According to DFT (PBEsol), CuSnCd2Se4 (space group C2/m) (at 12 GPa) has an electronic DOS in a window of about ±0.2 eV centered on the Fermi energy of 0.288 states/eV per atom.